Calculated properties

NH4FrF2 (Pnma, #62)
functional: r2SCAN
ΔE_f: -1.40 eV/atom

ScNb2Al (P4/mmm, #123)
functional: r2SCAN
ΔE_f: -0.16 eV/atom

CaMgZnGa2 (I-4m2, #119)
functional: r2SCAN
ΔE_f: -0.38 eV/atom

LiTl2SrI5 (Cmc2_1, #36)
functional: r²SCAN+rVV10
ΔE_f: -1.27 eV/atom

zirconium(III) chloride (ZrCl3) (C2/m, #12)
functional: r²SCAN+rVV10
ΔE_f: -2.11 eV/atom
measured: ZrCl3 (phase not stated): formation enthalpy = -170.7 kcal/mol (298 K)

Nb5VW2 (I4/mmm, #139)
functional: r2SCAN
ΔE_f: 0.01 eV/atom

PdPt3In2Te6 (P-3m1, #164)
functional: r²SCAN+rVV10
ΔE_f: -0.47 eV/atom

Mg3Cu3Ga8 (Immm, #71)
functional: r2SCAN
ΔE_f: -0.13 eV/atom

Ti3MoGa2C2 (P3m1)
functional: r2SCAN
ΔE_f: -0.72 eV/atom

C12H12N2O3 (P-1, #2)
functional: r²SCAN+rVV10
ΔE_f: -0.14 eV/atom

FeRh6Pt (P4/mmm, #123)
functional: r2SCAN
ΔE_f: -0.05 eV/atom

K2TiHF7 (P21/m)
functional: r2SCAN
ΔE_f: -3.20 eV/atom

Y2ZnAl2 (P4/mbm, #127)
functional: r2SCAN
ΔE_f: -0.44 eV/atom

LaNi2Ag3 (P6/mmm, #191)
functional: r2SCAN
ΔE_f: -0.06 eV/atom

Fe3RhPt4 (Pmma, #51)
functional: r2SCAN
ΔE_f: -0.28 eV/atom

Sr2Pd5Au5 (Pmmm, #47)
functional: r2SCAN
ΔE_f: -0.54 eV/atom

SrY2Al9 (R-3m, #166)
functional: r2SCAN
ΔE_f: -0.37 eV/atom

SrPd(PO4)2 (C2/c, #15)
functional: r2SCAN
ΔE_f: -2.17 eV/atom

ZrOSCl6 (P2_1/c, #14)
functional: r²SCAN+rVV10
ΔE_f: -1.51 eV/atom

Ca6RhBi2 (P-62m)
functional: r²SCAN+rVV10
ΔE_f: -0.70 eV/atom

KLiPuCl5 (C2/c, #15)
functional: r²SCAN+U
ΔE_f: -2.29 eV/atom

BaTa(BF4)F6 (P2/c, #13)
functional: r2SCAN
ΔE_f: -3.63 eV/atom

Ag3Sn (P63/mmc)
functional: r2SCAN
ΔE_f: 0.02 eV/atom
measured: Ag3Sn (Pmmn): formation enthalpy = -16.8 kJ/mol (298 K)

Tl3Zn2Cl2F5 (I4/mmm, #139)
functional: r²SCAN+rVV10
ΔE_f: -2.01 eV/atom